NbAg2 intermetallic (space group P6/mmm), at 12 GPa
functional: HSE06 hybrid DFT
remark: without LO-TO splitting
highest optical phonon frequency at Γ: 221 cm-1

potassium gold copper telluride (K2AuCuTe2) (space group C2/m)
functional: r2SCAN meta-GGA
remark: without LO-TO splitting
highest optical phonon frequency at Γ: 269 cm-1

RuRh3Ga4 intermetallic (space group P4/mmm)
functional: PET-OMAD-S (machine-learned potential)
G_VRH: 80.69 GPa
Young's modulus (Voigt–Reuss–Hill average): 212.4 GPa
elastic tensor component C11: 281.2 GPa
elastic tensor component C12: 151.6 GPa
elastic tensor component C13: 142.6 GPa
elastic tensor component C33: 294.4 GPa

magnesium zirconium oxide (Mg2ZrO4) (space group C2/m)
functional: r²SCAN+D3(BJ)-ATM
CBM effective mass: 0.83 m0

chalcopyrite copper indium ditelluride
functional: HISS+SOC
theoretical lowest direct bandgap: 1.037 eV
lab value: band gap = 0.96 eV (chalcopyrite, 300 K)

CaLaPdCu intermetallic (space group Amm2)
functional: MACE-MPA-0 (machine-learned potential)
remark: without LO-TO splitting
highest optical phonon frequency at Γ: 155 cm-1

ordered In0.25Al0.75 (space group C2/m)
functional: r2SCAN meta-GGA
density: 4.394 g cm⁻³
mean nearest-neighbor separation: 2.877 Å
unit-cell parameter a: 9.779 Å
unit-cell parameter b: 3.046 Å
c lattice constant: 5.071 Å
lattice angle β of the conventional cell: 101.6 °

MgAu2ZnIn (space group P3m1)
functional: r²SCAN+SOC
cell volume per atom: 19.3 A^3/atom

Hf3Co2Cu intermetallic (space group P4/mmm)
functional: HSE06 hybrid DFT
cell volume per atom: 15.9 A^3/atom

MgZnGe2As4 (space group I-4)
functional: r2SCAN meta-GGA
lowest zone-center optical phonon frequency (negative if imaginary): 72.82 cm-1

ordered Ge0.5Si0.5O2 (space group Cmmm), at 6 GPa
functional: r2SCAN meta-GGA
remark: without LO-TO splitting
highest optical phonon frequency at Γ: 933 cm-1

CaO2 (calcium dioxide) (space group C2/c), -1.5% biaxial strain in the (001) plane
functional: evGW@r²SCAN
theoretical lowest direct bandgap: 7.431 eV

CuFe2IO6 (space group R3)
functional: DFT (PBEsol)
E_form: -0.76 eV atom⁻¹

zinc-blende magnesium telluride, -3% biaxial strain in the (111) plane
functional: PBEsol on HSE06 bands + spin-orbit coupling
remark: doubtful
hole mobility μ_h normal to the plane of strain at 300 K: 22.88 cm²/(V s)

AuAlSe2 (space group C2/c)
functional: DD-RSH-CAM
theoretical band gap: 1.91 eV

CrMn2Ga intermetallic (space group Fm-3m)
functional: PBEsol+SOC
remark: doubtful: the result may owe much to the strain of another method's geometry
average DOS within approximately ±0.2 eV of the Fermi level: 0.938 states/eV per atom
maximum site-projected spin moment: 3.392 μB
largest orbital moment magnitude on any atom: 0.019 μB

In3Ga2AsSb4 (space group R3m)
functional: r2SCAN meta-GGA
remark: without LO-TO splitting
highest optical phonon frequency at Γ: 240 cm-1

cadmium manganese tin oxide (CdMn2SnO6) (space group R3)
functional: r2SCAN meta-GGA
remark: without LO-TO splitting
highest optical phonon frequency at Γ: 602 cm-1

Mg2HgSTe2 (space group Imm2)
functional: evGW0@r²SCAN
theoretical band gap: 2.20 eV

sodium thallium tantalum selenide (Na2TlTaSe4) (space group I-42m)
functional: r2SCAN meta-GGA
E_form: -1.01 eV atom⁻¹

Cd2Be2SSe3 (space group Amm2)
functional: HSE06 hybrid DFT
cell volume per atom: 21.6 A^3/atom

KNaCaSn intermetallic (space group F-43m)
functional: DFT (PBEsol)
bulk modulus: 22 GPa

calcium yttrium silver selenide (CaYAgSe3) (space group Cmcm)
functional: DFT (PBEsol)
CBM effective mass: 0.91 m0

lithium tin iodide (LiSn2I5) (space group C2), +1% uniaxial strain along [100]
functional: r2SCAN meta-GGA
theoretical lowest direct bandgap: 1.634 eV